Computed values

V4NiGeC2 [P-6m2] was studied in DFT (r2SCAN), where its imaginary dielectric function ε2 (interband only) at 3 eV equals 13 and its imaginary dielectric function ε2 (interband only) at 5 eV equals 14. YScRuIr [F-43m] was studied in DFT (r2SCAN), where its imaginary dielectric function ε2 (interband only) at 0.5 eV equals 46, its imaginary dielectric function ε2 (interband only) at 0.75 eV equals 22, its imaginary dielectric function ε2 (interband only) at 1 eV equals 22, its imaginary dielectric function ε2 (interband only) at 1.25 eV equals 22, its imaginary dielectric function ε2 (interband only) at 1.5 eV equals 19 and its imaginary dielectric function ε2 (interband only) at 2 eV equals 10. SrAg2PbCl6 [R-3] was studied in r²SCAN+rVV10, where its Vzz(Ag) equals 1.11 ×10²¹ V/m², its Ag quadrupolar asymmetry parameter ηQ equals 0.01, its Vzz(Sr) equals 0.99 ×10²¹ V/m², its Sr quadrupolar asymmetry parameter ηQ equals 0.00, its magnitude of CQ(Sr) equals 7.30 MHz and its highest pure quadrupole resonance frequency of strontium equals 1.22 MHz. Within r²SCAN+rVV10 shifted to the HSE06 gap, GaZrBr7 [Pc] is found to have a n at 589 nm along the indicatrix axis 25° from the crystallographic c axis of 1.93, a RI at 589 nm (vibration direction 25° from a) of 1.97 and a refractive index along the b axis at 589 nm of 2.00. Within r²SCAN+rVV10, Ba8Bi4O3 [I4/mmm] is found to have a ⟨V_Bader⟩(Ba) of 29.2 Å³, a ⟨V_Bader⟩(Bi) of 60.0 Å³ and a ⟨V_Bader⟩(O) of 17.1 Å³. Within r²SCAN+rVV10, C15H9Cl2NO3 [P-1] is found to have a ⟨V_Bader⟩(C) of 9.9 Å³, a ⟨V_Bader⟩(H) of 5.9 Å³, a ⟨V_Bader⟩(O) of 16.2 Å³, a ⟨V_Bader⟩(N) of 6.9 Å³ and a ⟨V_Bader⟩(Cl) of 29.8 Å³. Within DFT (r2SCAN), YCu4Au [F-43m] is found to have a mean atomic volume of 14.7 Å^3/atom. Within DFT (r2SCAN), BaCaCuGe3 [Fmmm] is found to have a Cu–Ge nearest-neighbor distance of 2.36 Å, a Ca–Ge nearest-neighbor distance of 3.30 Å and a Ba–Cu nearest-neighbor distance of 3.38 Å.